Calculated properties

| Crystal | Symmetry | Method | Permittivity at 633 nm (ε1) | Permittivity at 633 nm (ε2) |
|---|---|---|---|---|
| La3Pd4Ga4 | Immm | DFT-r2SCAN | -4.6 | 9.5 |
| Ca5ScMg6 | Immm | DFT-r2SCAN | -7.2 | 10 |
| RbHgSb | P63/mmc | r2SCAN+rVV10 | 13 | 5.8 |
| Y6BiP2Se3 | C2/m | r2SCAN+rVV10 | 4.0 | 4.0 |
| MoZn | P2_1/m | DFT-r2SCAN | 7.1 | 28 |
| Ba2Au2Al6Ge3 | I4mm | DFT-r2SCAN | 12 | 16 |
| ScNi2Al2 | P4/nmm | DFT-r2SCAN | -2.4 | 13 |
| PdSb2 | Pnnm | DFT-r2SCAN | 5.4 | 33 |
| WAlGe | Fdd2 | DFT-r2SCAN | 17 | 20 |
| Y2Ga7 | P-3m1 | DFT-r2SCAN | -8.0 | 30 |
| V4C3 | Cmmm | DFT-r2SCAN | 3.4 | 25 |
| BaSrCuTe3 | Cmcm | r2SCAN+rVV10 | 4.1 | 0.61 |
| Ni3ZnB2 | C2/m | DFT-r2SCAN | 2.5 | 20 |
| Ce6Mg23Si | Fm-3m | DFT-r2SCAN | -6.8 | 17 |
| CeIr2Si | I4_1/amd | DFT-r2SCAN | 8.6 | 26 |
| YRuZn | Pnma | DFT-r2SCAN | -4.2 | 28 |